| Formula | Space group | System | Theory | Remark | Result |
|---|---|---|---|---|---|
| AuBiCuSn | P3m1 | (11-20) facet, thickness t = 8.9 Å | DFT-PBE | - | density of states within about 0.2 eV of the Fermi level 0.467 states/eV per atom |
| SSeW | - | neutral point defect V_S (site 2 of 3) in a sheet, 27-site supercell, all Δμ = 0 relative to the elemental phases | DFT-PBEsol | doubtful: it includes the strain energy of another functional's geometry | formation energy 3.5 eV |
| In3GaSe3S | Pm | - | HSE06+D3(BJ)-ATM | - | calculated band gap 1.3 eV |
| TiIrO4 | P-421m | - | DFT-r2SCAN | - | lattice constant a 4.603 Å; lattice constant c 6.042 Å |
| Ga2InN8Sc4Y | C222 | - | PET-OMAD-S (machine-learned potential) | - | highest zone-centre vibration of the computed cell 667.1 cm⁻¹; energy of mixing from YSc2GaN4 and InSc2GaN4 in the I-4m2 structure -6.396 meV/atom |
| Hg2SSe | Pmn21 | - | DFT-PBEsol | - | calculated band gap 0.0 eV |
| HfS4Zr | - | neutral point defect Hf_Zr in a sheet, 36-site supercell, all Δμ = 0 relative to the elemental phases | MACE-MPA-0 (machine-learned potential) | - | formation energy -0.2 eV |
| MoW4 | Fmmm | (010) facet, thickness t = 6.7 Å | revPBE | - | density of states within about 0.2 eV of the Fermi level 0.918 states/eV per atom |
| Ni2Sc2Sn | P4/mbm | neutral point defect Sn_Ni, 30-site supercell, all Δμ = 0 relative to the elemental phases | PET-OMat-S (machine-learned potential) | - | formation energy 0.7 eV |
| Ag2AlMg | Fm-3m | (110) facet, thickness t = 4.6 Å | DFT-PBE | - | mean distance to the nearest neighbour 2.794 Å; distance between the film's outermost nuclei 2.572 Å; shortest distance between two atoms 2.761 Å |
| AlZr2 | I4/mcm | (101) facet, thickness t = 8.5 Å | DFT-PBE | - | density of states within about 0.2 eV of the Fermi level 1.192 states/eV per atom |
| SSeSn | P3m1 | point defect Nb_Sn (next to 6 S), substitution level 1/8 | PBE+D3(BJ) | doubtful: the moment doesn't fit the electron count, so bands are partly filled on this k-mesh | net spin moment of the cell 0.556 μB; largest spin moment on one atom 0.205 μB |